Within r²SCAN, Ba4Ge3Bi(001) surface (Amm2) is found to have a non-dissociative NH3 adsorption energy with the r2SCAN functional of -0.60 eV.
LiCaGaN2 (P21/c) was studied in r2SCAN+rVV10, where its magnetization M equals 0.0 μB per atom.
Within r²SCAN, HfTaW2C4 (P-3m1) is found to have a ρ_calc of 14.72 g/cm3, a cohesive energy per atom of 8.00 eV per atom and a density of states at the Fermi energy of 0.388 per eV per atom.
Na3HI2 (Cmcm) was studied in r²SCAN, where its G equals 7 GPa and its Young's modulus (Y) equals 18 GPa.